DFT results

RPBE on r2SCAN geometries gives Si substituted at the Ta position in non-crystalline Ta36Si14N50 (mean of the per-site values) (remark: not checked against measurements; a learned potential made the glass; only 1 site gave a value; sites were chosen for an easy hop of the host's atom) a binding energy with an adjacent tantalum vacancy, positive when binding is favorable of 0.01 eV, a barrier to jump into a neighbouring Ta vacancy of 0.91 eV and an excess activation energy of vacancy-mediated hopping over Ta's own (hop barrier difference less vacancy binding) of -0.12 eV.

RPBE on r2SCAN geometries predicts that Mo substituted at the Ta position in non-crystalline Ru37Ta37N26 (mean of the per-site values) (remark: not checked against measurements; a learned potential made the glass; some hops differ from the host atom's; only 2 sites gave a value; sites were chosen for an easy hop of the host's atom) has a binding energy with an adjacent tantalum vacancy, positive when binding is favorable of -0.02 eV and an excess activation energy of vacancy-mediated hopping over Ta's own (hop barrier difference less vacancy binding) of 0.07 eV.